r²SCAN+rVV10 run on Ti2TaNi [P4/mmm] finished: computed E_g = 0.00 eV
RPA@r²SCAN run on thortveitite (Sc2Si2O7) [C2/m] finished: formation enthalpy = -3.47 eV per atom
GGA-PBEsol run on Sc₃InHf₂N₆ [No. 6] finished: electronic density of states near the Fermi level (within about 0.4 eV) = 0.184 states/eV per atom
MACE-MPA-0 (machine-learned potential) run on CoIr₂Ni₃GeSi₅ [No. 25] finished: compression modulus = 171 GPa
r²SCAN run on ordered Sn₀.₅Ge₀.₅Te [No. 160], 2D sheet, 1-layer (remark: doubtful) finished: valence band maximum below the vacuum level = 4.90 eV
r²SCAN+rVV10 run on Co8Al [I4/mmm], (100) surface, 11.1 Å film finished: electronic density of states near the Fermi level (within about 0.2 eV) = 0.745 states/eV per atom, spin polarization around the Fermi energy = -65.13 %, highest spin magnetic moment among all atomic sites = 2.072 μ_B
HSE12 run on MgSc₄C₂S [No. 187], neutral S antisite on the C site (SC), 32-atom supercell finished: electronic density of states near the Fermi level (within about 0.4 eV) = 0.345 states/eV per atom
r²SCAN run on MgTi2Pt2 [P4/mbm] finished: volume per atom = 16.9 Å³/atom
PBEsol+DMFT run on Na₅CuO₂S [No. 123], Mn-on-Cu substitution (MnCu), 1 in every 4 substituted finished: maximum dynamically screened moment of a d shell in the paramagnetic state = 4.256 μ_B, largest equal-time local magnetic moment of any d shell = 4.330 μ_B
MVS run on ordered MnAl₂.₅Ga₀.₅ [No. 58] finished: highest spin magnetic moment among all atomic sites = 1.274 μ_B
MGGAC run on TiTaCo₂ [No. 123], neutral Ta vacancy (VTa), 32-atom supercell finished: electronic density of states near the Fermi level (within about 0.4 eV) = 0.910 states/eV per atom
GGA-PBEsol run on La3Ga3Ge [Imm2] finished: electronic density of states near the Fermi level (within about 0.2 eV) = 0.752 states/eV per atom, isotropic shear modulus μ (Hill approximation) = 33.64 GPa, E_Hill = 85.40 GPa, ν_H = 0.270, isotropic aggregate V_P = 4.009 km s⁻¹, transverse sound velocity v_t of the polycrystalline aggregate = 2.252 km s⁻¹
r²SCAN+rVV10 run on Y₈Ge₅Te [No. 82], Si-on-Ge substitution (SiGe) (site 1 of 2), 1 in every 10 substituted finished: electronic density of states near the Fermi level (within about 0.4 eV) = 0.654 states/eV per atom
r²SCAN+D4 run on Au₄Cu(001) surface [No. 139], 9.7 Å slab finished: electronic density of states near the Fermi level (within about 0.2 eV) = 0.261 states/eV per atom
MACE-MPA-0 (machine-learned potential) run on Zr₂MoN₃ [No. 12] finished: isotropic shear modulus μ (Hill approximation) = 101.8 GPa, E_Hill = 265.9 GPa, ν_H = 0.307, isotropic aggregate V_P = 6.901 km s⁻¹, transverse sound velocity v_t of the polycrystalline aggregate = 3.643 km s⁻¹, θ_D from the mean sound velocity = 536.1 K
CHGNet 0.3.0+D3(BJ) (machine-learned potential) run on vacancy-ordered double perovskite Rb2PdBr6 [Fm-3m], (110) surface, 7.3 Å film finished: surface energy γ = 0.24 J m⁻²
optPBE-vdW run on IrPt [I41/amd], (001) surface, 15.5 Å film (remark: doubtful: it includes the strain energy of another functional's geometry) finished: surface energy γ = 2.44 J m⁻²
MACE-MPA-0 (machine-learned potential) run on Sc₄InSnC₂ [No. 187], Nb-on-Sc substitution (NbSc) (site 1 of 2), 1 in every 16 substituted finished: energy of substitution = 0.03 eV
HSE06+D3(BJ) run on ordered Ta₀.₂₅Nb₀.₇₅Se₂ [No. 164] finished: electronic density of states near the Fermi level (within about 0.4 eV) = 0.422 states/eV per atom, TaSe₂–NbSe₂ mixing energy (P3̄m1 endmembers as reference) = -1.216 meV per atom
GGA-PBEsol run on Y₂Pt₅Si₂ [No. 123], neutral Si vacancy (VSi), 36-atom supercell, referenced to the pure elements finished: defect formation enthalpy ΔH_f = 2.42 eV
r²SCANh run on TiSiC2 [P3m1], B substituting for Si, 1 in 9 finished: computed largest gap near E_F = 1.291 eV, computed energy gap between occupied and unoccupied states = 0.000 eV
GGA-PBEsol run on Ta₂NbAsP₂(010) surface [No. 38], 19.9 Å slab finished: work function Φ = 4.25 eV
GGA-PBEsol run on Y4Bi3 [I-43d], neutral Y vacancy, 28-atom cell, Y-rich finished: defect formation enthalpy ΔH_f = 1.20 eV
vdW-DF-cx run on Sr₂CaAg₂Al₇ [No. 12], neutral Sr self-interstitial (Srᵢ), 36-atom supercell, referenced to the pure elements (remark: doubtful: it includes the strain energy of another functional's geometry) finished: defect formation enthalpy ΔH_f = 2.31 eV
rMS-RPBEl run on LaNiBi(110) surface [No. 216], 4.7 Å slab finished: electron affinity χ = 2.31 eV
HSE run on Cu₂CdGeTe₄ [No. 121], Lu-on-Cd substitution (LuCd), 1 in every 4 substituted (remark: doubtful) finished: net μ_spin per cell = 0.250 μ_B, highest spin magnetic moment among all atomic sites = 0.033 μ_B
r²SCAN run on TaMn2Ge [Fm-3m], (110) surface, 8.3 Å film finished: work function Φ = 4.53 eV
r²SCAN+D3(BJ) run on TiSn₄Se₁₀ [No. 164] finished: formation enthalpy = -0.60 eV per atom
DFT-LDA run on V₁₅Al [No. 221] finished: electronic density of states near the Fermi level (within about 0.4 eV) = 1.444 states/eV per atom
PBEsol+DMFT run on Co₂AgAl₃ [No. 123] finished: maximum dynamically screened moment of a d shell in the paramagnetic state = 0.213 μ_B, largest equal-time local magnetic moment of any d shell = 1.321 μ_B
HISS run on Mn2IrSi [F-43m], (110) surface, 6.1 Å film finished: magnetic moment per atom = 2.08 μB/atom
DFT-LDA run on Ni₅GeS₂ [No. 139], neutral Ni antisite on the Ge site (NiGe), 32-atom supercell, referenced to the pure elements (remark: doubtful: it includes the strain energy of another functional's geometry) finished: defect formation enthalpy ΔH_f = 1.94 eV